Computed values

DFT (PBEsol) run on monoclinic Lu₄N₂O₃ (C2/m) finished: static k value = 20
DFT (PBEsol) run on tetragonal cesium silver gold iodide Cs₃AgAuI (I4/mmm) (remark: doubtful) finished: static k value = 10
DFT (r2SCAN) run on orthorhombic dicalcium stannate (Pnma) finished: static k value = 9
DFT (r2SCAN) run on KHI2 (R-3m) finished: static k value = 10
DFT (r2SCAN) run on rhombohedral Cd₃Be₄S₆Se (R3m) finished: static k value = 9
DFT (PBEsol) run on Sr2Lu2Cu2Se3S3 (Cm), +3% uniaxial strain along [010], other dimensions held finished: static k value = 17
DFT (PBEsol) run on tetragonal beryllium cadmium sulfide BeCd₄S₅ (I-4), under 0.5 GPa finished: static k value = 10
DFT (PBEsol) run on Rb4KH5 (R-3m), -3% biaxial strain in the (0001) plane finished: static k value = 8
PBEsol+D3(BJ) run on orthorhombic cesium gold telluride CsAuTe (Cmcm) finished: static k value = 8
DFT (PBEsol) run on rhombohedral indium lead iodide In₂PbI₆ (R3) (remark: doubtful) finished: static k value = 14
DFT (r2SCAN) run on HfSi2GeO8 (Cmm2) finished: static k value = 26
DFT (r2SCAN) run on monoclinic francium cesium potassium chloride Fr₂CsK₃Cl₆ (C2/m) finished: static k value = 5
DFT (PBEsol) run on monoclinic Ba₂Cu₂SSe₂ (C2/m) (remark: doubtful) finished: static k value = 18
DFT (PBEsol) run on monoclinic Sc₂SnSiO₇ (Cm), lattice fixed to that of Sc₂SnGeO₇ finished: static k value = 12
DFT (PBEsol) run on rhombohedral lithium silver tantalum selenide LiAgTa₂Se₆ (R3) (remark: doubtful: two programs disagree under PBEsol) finished: static k value = 51
r2SCAN+D3(BJ)-ATM run on rhombohedral cesium copper arsenide Cs₅CuAs₂ (R-3m) finished: static k value = 15
DFT (PBEsol) run on cubic MgSeO (P2₁3) finished: static k value = 13
GAM run on tetragonal potassium aluminum sulfide KAlS₂ (P-4m2) finished: static k value = 7
DFT (PBEsol) run on tetragonal cadmium(II) sulfide (P4₂/mnm), -3.6% uniaxial deformation along [110], cell otherwise fixed (remark: doubtful) finished: static k value = 9 [experiment: unstrained CdS (P63mc): static permittivity = 9.5 (298 K)]
DFT (PBEsol) run on CaMg2CdO4 (Cmmm), +1.5% biaxial strain in the (001) plane finished: static k value = 70
DFT (PBEsol) run on cubic ammonium chloride (P-43m) finished: static k value = 7 [experiment: NH4Cl (solid, Pm-3m): static permittivity = 7 (298 K)]
SG4 run on trigonal scandium indium gallium oxide Sc₂InGaO₆ (P-3m1) finished: static k value = 26
DFT (PBEsol) run on BaHBrCl (Pm) finished: static k value = 9
DFT (PBEsol) run on rhombohedral BaCdSe₂O₆ (R-3) finished: static k value = 13
DFT (r2SCAN) run on rhombohedral sodium scandium lead oxide NaScPb₂O₆ (R3) finished: static k value = 15
DFT (r2SCAN) run on orthorhombic diantimony pentoxide (Fdd2), (001) plane strained biaxially by -2% finished: static k value = 9 [experiment: Sb2O5 (phase not stated): static permittivity = 20 (anodic passive film on the metal)]
DFT (PBEsol) run on trigonal tin monocarbide (P3m1) (remark: doubtful) finished: static k value = 14
DFT (r2SCAN) run on tetragonal Sr₂OPo (P4/nmm), +1.5% shear deformation between [001] and [110] finished: static k value = 13
DFT (PBEsol) run on Cu2SiS3 (Cmc21), +1.5% biaxial strain in the (010) plane finished: static k value = 11
DFT (PBEsol) run on 10H-SiC (P3m1), at 8 GPa finished: static k value = 10 [experiment: SiC (4H, P63mc) at ambient pressure: static permittivity = 9.7 (300 K)]
DFT (PBEsol) run on monoclinic magnesium wolframate, +1.12% shear deformation between [100] and [010] finished: static k value = 14 [experiment: unstrained MgWO4 (P2/c): static permittivity = 18 (298 K, eps11 component, 5-500 kHz)]
DFT (r2SCAN) run on monoclinic Ca₂InSbO₆ (C2/m) finished: static k value = 31